Compound	Symmetry	Case	Method	Result
MnP-type ZrTe	-	-	r2SCAN meta-GGA	calculated band gap 0.00 eV
cubic Rh2MgLu	Fm-3m, No. 225	-	r²SCAN+rVV10	calculated band gap 0.00 eV
orthorhombic NiSr2LiN2	Pmmm, No. 47	-	GGA-PBEsol	square-wire resistivity ρ (w = 8 nm, T = 300 K) 3.5 μΩ-cm
Pb2CuIn3S7	P1	no spin	r2SCAN meta-GGA	V/N 22.3 Å3/atom
monoclinic ordered SnTe0.5Se0.5	P2_1/m, No. 11	-	r²SCAN+rVV10	theoretical density 6.16 g cm⁻³; decomposition energy (negative if stable) 30 meV per atom; cohesive energy Ec 3.36 eV per atom
monoclinic PbLiNaO3	C2/m, No. 12	-	GGA-PBEsol	theoretical density 6.46 g cm⁻³
trigonal ZrS2	P-3m1, No. 164	-	a calculation of effective masses (r²SCAN on HSE06+D3's structure, without spin-orbit coupling)	magnitude of the exchange splitting of the valence band edge 0.00 eV
NiAs-type IrSb	-	element: Sb	PBEsol, harmonic	lowest Γ-point optical phonon frequency (PBEsol, negative if imaginary) 52 cm-1; highest Γ-point phonon frequency without LO-TO splitting (PBEsol) 181 cm-1; PBEsol frequency of the softest cell-doubling mode (negative values denote imaginary modes) 23 cm-1; most negative imaginary-mode wavenumber calculated with the PBEsol functional (0 if none) 0 cm-1; PBEsol highest phonon frequency ω_max 209 cm-1; centroid of the PBEsol phonon density of states 123 cm-1
monoclinic Ti2ScNaO6	Pc, No. 7	-	r2SCAN meta-GGA	theoretical density 4.13 g cm⁻³; decomposition energy (negative if stable) 17 meV per atom; cohesive energy Ec 6.42 eV per atom
tetragonal TcNbZr	I4mm, No. 107	-	r2SCAN meta-GGA	Drude plasma frequency calculated with r2SCAN 5.62 eV; ρ(300 K) for 8 nm × 8 nm wire from r2SCAN 18.6 μΩ-cm; phonon contribution to the resistivity at 77 K (Ziman formula, r2SCAN meta-GGA) 1.55 μΩ-cm; temperature coefficient of the phonon-limited resistivity at room temperature in r2SCAN 0.37 % per K; r2SCAN Drude scattering time τ at room temperature 13.4 fs; ρ_max/ρ_min over crystal directions in r2SCAN 2.15
orthorhombic ordered Cs0.5Rb0.5Br2.5Cl0.5	Pmc2_1, No. 26	non-spin-polarized	r²SCAN+rVV10	formation energy from the elements -1.15 eV per atom
monoclinic CaGeP2S6	Pc, No. 7	-	r²SCAN+rVV10	V/N 21.8 Å3/atom